MoWRh6Al4 (space group I4/mmm) by r2SCAN+SOC => enthalpy of formation -0.80 eV/atom
HfTa4C2N2 (space group C2/m) by vdW-DF-cx (remark: doubtful: it includes the strain energy of another functional's geometry) => enthalpy of formation -1.08 eV/atom
GaIn8 (space group #139) by MACE-MPA-0 (machine-learned potential) (remark: doubtful: it relaxed to a cell whose proportions differ from the given one's by over 8%) => enthalpy of formation 0.01 eV/atom
Al8Ru3FeTi4 (space group #215) by MACE-MPA-0+D3(BJ) (machine-learned potential) => enthalpy of formation -0.48 eV/atom
Y3La3P2As4 (space group #5) by hybrid DFT (HSE06) (remark: doubtful: it includes the strain energy of another functional's geometry) => enthalpy of formation -1.80 eV/atom
Ga2Pd2ScY (space group #164) by PET-OMAD-S (machine-learned potential) => enthalpy of formation -0.89 eV/atom
IrKS2 (space group #160) by optB86b-vdW (remark: doubtful: it includes the strain energy of another functional's geometry) => enthalpy of formation -0.84 eV/atom
ZnAg2SiS2Te2 (space group #42) by N12 => enthalpy of formation -0.21 eV/atom
Mo3W3Ir4Ni2 (space group Imm2) by r2SCAN+rVV10 (remark: doubtful: it includes the strain energy of another functional's geometry) => enthalpy of formation -0.02 eV/atom
Zr4Ag4Si5Ge3 (space group I-42m) by SOGGA (remark: doubtful: it includes the strain energy of another functional's geometry) => enthalpy of formation -0.50 eV/atom
CsO3Br (space group #160) by MS1 (remark: doubtful: it includes the strain energy of another functional's geometry) => enthalpy of formation -0.71 eV/atom; vs experiment: formation enthalpy = -374.5 kJ/mol (single crystal, 298 K)
ordered Mg0.25Zn0.75WO4 (space group #5) by DFT-PBEsol => enthalpy of formation -2.13 eV/atom